We ran DFT-r2SCAN on Na₅Co₂S₄Br (I4mm) and found that its valence-band hole effective mass within the ab plane is 18 m_e and its hole effective mass along c is 0.94 m_e.
We ran r2SCAN+rVV10 on barium polonide (Fm3̄m) and found that its minimum Ba–Po interatomic distance is 3.57 Å.
We ran DFT-r2SCAN on Sc₂NiPt (P4/mmm) and found that its DOS at EF is 0.60 per eV per atom.
We ran r2SCAN+rVV10 shifted to the HSE06 gap on C₁₆H₂₆Cl₂N₄O₄Pt (P1̄) and found that its photon energy hν at the 1 per micron onset of direct absorption is 3.11 eV, its calculated absorption onset relative to the band gap is 0.29 eV, its photon energy hν at the 10 per micron onset of direct absorption is 3.18 eV, its absorption coefficient at 589 nm from direct transitions is 0.00 per μm and its η_max of an ideal 0.5 μm thick solar cell (direct transitions only) is 3.7 %.
We ran DFT-r2SCAN on SrMg₂Rh₂B (P4/mmm) and found that its unscreened Drude plasma energy is 3.86 eV, its unscreened plasma energy (minimum over polarisation directions) is 3.61 eV, its ħω of the lowest plasmon is 1.87 eV, its width of the transparent region above the plasmon frequency is 0.00 eV, its Q_LSP (−ε′/ε″) at 633 nm is 0.04 and its solar absorptance αs (opaque) is 50 %.
We ran r2SCAN+rVV10 on K2LaPmTe4 (P2/m) and found that its conduction-band density-of-states effective mass is 0.92 m_e, its effective density of states at the conduction band edge at 300 K is 2.2e+19 cm^-3, its energy separation between the two lowest conduction bands is 0.03 eV, its mh is 0.66 m_e, its hole DOS effective mass is 1.1 m_e and its 300 K effective density of valence-band states NV is 3.1e+19 cm^-3.
We ran r2SCAN+rVV10 on rock-salt ScSb (Fm-3m) and found that its minimum Sc–Sb interatomic distance is 2.93 Å.
We ran DFT-HSE06 on LiMn₂Cl₆ (P1) and found that its largest unsigned sphere-projected magnetic moment among manganese sites is 4.43 μB.